Simulation summary

According to HISS, Ca on Ga's site next to a vacancy of Ga in β-Ga2O3 (C2/m) (on the Ga site with 4 O neighbours at a mean 1.84 Å and the Ga site with 6 O neighbours at a mean 2.00 Å, net spin 2 μB at charge 0 and 1 μB at charge -1) (remark: the same atoms are lower as another defect; the host also self-traps holes; such values missed their lab check) has a luminescence band width at 0 K for capture of a hole by the defect with charge -1 of 0.56 eV.

At the DD-r2SCAN level, a Ti dopant on a Ga site in zinc-blende GaSb (μ_tot(q = 0) = 1 μB, μ_tot(q = -1) = 2 μB) (remark: such values missed their lab check) shows a spectral width of the emission at T = 0 K (e⁻ capture, initial q = 0) of 0.07 eV and a luminescence band width at 0 K for capture of a hole by the defect with charge -1 of 0.07 eV.

At the DD-r2SCAN level, a pair made of an O vacancy and a N dopant on an O site in monoclinic HfO2 (P2_1/c) (3-fold Hf-coordinated O site (mean distance 2.08 Å) and 3-fold Hf-coordinated O site (mean distance 2.08 Å), total magnetic moment 1 μB for q = +2 and 0 μB for q = +1, metastable configuration for q = +1) (remark: one charge is never the lowest (negative U); the host also self-traps holes; such values missed their lab check) shows a luminescence band width at 0 K for capture of a hole by the defect with charge +1 of 0.53 eV.

According to HISS, an O vacancy in rutile GeO2 (P4_2/mnm) (μ_tot(q = +1) = 1 μB, μ_tot(q = 0) = 0 μB) (remark: one charge is never the lowest (negative U); such values missed their lab check) has a luminescence band width at 0 K for capture of a hole by the defect with charge 0 of 0.65 eV.

According to DD-r2SCAN, a Mo dopant on an Al site in α-Al2O3 (R-3c) (μ_tot(q = -1) = 2 μB, μ_tot(q = -2) = 1 μB) (remark: such values missed their lab check) has a luminescence band width at 0 K for capture of a hole by the defect with charge -2 of 0.72 eV.

According to DFT-HSE06, a pair made of C on a lattice site and As on a lattice site in diamond-cubic Ge (Fd-3m) (μ_tot(q = 0) = 1 μB, μ_tot(q = -1) = 0 μB) (remark: the pair isn't bound at some charges; such values missed their lab check) has a luminescence band width at 0 K for capture of a hole by the defect with charge -1 of 0.13 eV.

At the DFT-HSE06 level, a pair made of a N dopant on an O site and a Li dopant on a Zn site in GaInO4Zn (P2/m) (ordered cation arrangement, at the O site with 2 Ga and 2 Zn nearest neighbours, mean distance 2.03 Å, net magnetization 0 μB in charge state 0 and 1 μB in charge state -1, metastable structure in charge state 0) (remark: one charge is never the lowest (negative U); a lower electronic state was found; such values missed their lab check) shows a spectral width of the emission at T = 0 K (e⁻ capture, initial q = 0) of 0.46 eV.

At the DFT-HSE06 level, a C dopant on an O site in monoclinic O2Zr (O site surrounded by 3 Zr atoms averaging 2.09 Å away, m_tot(q = +4) = 0 μB, m_tot(q = +3) = 1 μB) (remark: it has rearranged away from the named sites; such values missed their lab check) shows a spectral width of the emission at T = 0 K (e⁻ capture, initial q = +4) of 0.56 eV.

According to DFT-HSE06, Ni on Zn's site in zinc-blende ZnS (F-43m) (net spin 2 μB at charge 0 and 1 μB at charge -1) (remark: such values missed their lab check) has a spectral width of the emission at T = 0 K (e⁻ capture, initial q = 0) of 0.19 eV and a luminescence band width at 0 K for capture of a hole by the defect with charge -1 of 0.20 eV.

At the DFT-r2SCAN level, Ga on Zn's site next to a vacancy of Zn in wurtzite ZnO (P63mc) (net spin 2 μB at charge +1 and 1 μB at charge 0) (remark: less sure for a partly filled level; one charge would lose its carrier to a band; such values missed their lab check) shows a spectral width of the emission at T = 0 K (e⁻ capture, initial q = +1) of 0.29 eV.

At the HISS level, a pair made of a Si vacancy and a Ge dopant on a Si site in 4H-CSi (hh configuration (hexagonal Si site + hexagonal Si site), total magnetic moment 2 μB for q = 0 and 3 μB for q = -1, metastable configuration for q = 0) (remark: the same atoms are lower as another defect; may be a broken-symmetry spin state; the pair isn't bound at some charges; such values missed their lab check) shows a spectral width of the emission at T = 0 K (e⁻ capture, initial q = 0) of 0.33 eV and a luminescence band width at 0 K for capture of a hole by the defect with charge -1 of 0.33 eV.

At the DD-r2SCAN level, a Co dopant on a Mg site in rock-salt MgO (μ_tot(q = 0) = 3 μB, μ_tot(q = -1) = 2 μB) (remark: such values missed their lab check) shows a luminescence band width at 0 K for capture of a hole by the defect with charge -1 of 0.75 eV.